Calculated properties

## Cs3AuSe (P63/mmc)
HSE06@PBE results
calculated E_gap: 2.59 eV

## platinum diselenide (PtSe2), nanosheet, biaxial strain ε∥ = -2%
DFT-PBE results
ionisation energy: 5.56 eV

## YbNi2SiGe (I4mm, tetragonal)
DFT-PBE results
DOS near EF (about ±0.2 eV): 0.617 states/eV per atom
Hill-averaged shear modulus GH: 45.75 GPa
E_VRH: 119.5 GPa
elastic stiffness coefficient c11: 172.4 GPa
elastic stiffness coefficient c12: 50.21 GPa
elastic stiffness coefficient c13: 79.78 GPa

## PtCu (Cmmm)
MACE-MPA-0 (machine-learned potential) results
average volume per atom: 14.2 Å³ per atom

## CdSn3O4 (P4mm, tetragonal)
PBE+D3(BJ) results
remark: without LO-TO splitting
ω_max(Γ): 510 cm⁻¹

## ordered Si0.5Ge0.5 (R-3m, rhombohedral)
HSEsol results
calculated lowest direct bandgap: 0.998 eV

## cesium hexafluoroarsenate (CsAsF6) (R-3, rhombohedral)
PBE0 results
calculated E_gap: 8.05 eV

## MnS (Fm-3m)
DFT-r2SCAN results
remark: not the ground state
DOS near EF (about ±0.2 eV): 0.100 states/eV per atom
spin polarisation in the vicinity of the Fermi level: 25.70 %
Hill-averaged shear modulus GH: 42.54 GPa
E_VRH: 107.3 GPa
elastic stiffness coefficient c11: 129.4 GPa
elastic stiffness coefficient c12: 47.74 GPa
experiment: C11 143 GPa (NaCl structure), C12 74 GPa (NaCl structure)

## BiSbSeTe2, sheet, +4.5% uniaxial strain in its plane, at right angles to a shortest lattice vector, other dimensions held
GLLB-SC results
hole effective mass (harmonic mean over directions): 0.484 m0

## titanium orthosilicate (TiSiO4) (Cmmm, orthorhombic), -1.5% (001) biaxial strain
rigid-ion Morse (force field) results
energy relative to the unstrained structure: 6.181 meV per atom
average in-plane stress (σxx + σyy)/2 (tensile > 0): -7.262 GPa

## MnFeNi2 (Pmmm), -0.75% biaxial strain in the (010) plane
DFT-PBEsol results
total magnetic moment per atom: 0.00 μ_B/atom

## NiAs-type platinum monobismuthide (P63/mmc, hexagonal)
DFT-PBE results
ρ0λ within the basal plane: 9.161 10⁻¹⁶ Ω m²
ρ × λ parallel to the c axis: 12.18 10⁻¹⁶ Ω m²